Calculated properties

When diamond-cubic Ge [Fd-3m] is calculated with DFT-PBE, the Vickers hardness (empirical estimate) is 6.675 GPa, the longitudinal speed of sound in a polycrystal is 4.863 km/s, the transverse speed of sound in a polycrystal is 2.964 km/s and the elastic Debye temperature is 338.0 K. When Ge (Fd-3m) is measured, the microindentation hardness is 800 kgf/mm² (single crystal), the longitudinal speed of sound is 5.32 km/s, the transverse speed of sound is 3.1 km/s (293 K) and the Debye temperature is 360 K (3-layer polytype, calorimetric, fitted where Cm = half of 3R).
We ran DFT-PBE on gallium antimonide-I and found that its Vickers hardness (empirical estimate) is 4.333 GPa, its longitudinal speed of sound in a polycrystal is 3.956 km/s, its transverse speed of sound in a polycrystal is 2.325 km/s and its elastic Debye temperature is 247.1 K. In the lab, GaSb (F-43m) shows a Knoop hardness of 450 kgf/mm² (25 g load, orientation-dependent), a longitudinal speed of sound of 4.26 km/s (298 K), a transverse speed of sound of 2.52 km/s and a Debye temperature of 266 K (zincblende, 300 K).
We ran DFT-r2SCAN on Sn₄C₃Ge [P-43m, cubic] and found that its Vickers hardness (empirical estimate) is 9.533 GPa, its longitudinal speed of sound in a polycrystal is 5.399 km/s, its transverse speed of sound in a polycrystal is 3.138 km/s and its elastic Debye temperature is 389.2 K.
When zinc-blende gallium phosphide [F-43m, cubic] is calculated with GFN1-xTB (tight binding), the Vickers hardness (empirical estimate) is 5.972 GPa, the longitudinal speed of sound in a polycrystal is 5.718 km/s, the transverse speed of sound in a polycrystal is 3.264 km/s and the elastic Debye temperature is 382.4 K. As measured, it has a Knoop hardness of 945 kgf/mm² (sphalerite, 25 g load), a longitudinal speed of sound of 6.33 km/s, a transverse speed of sound of 3.75 km/s and a Debye temperature of 460 K (zincblende, 0 K).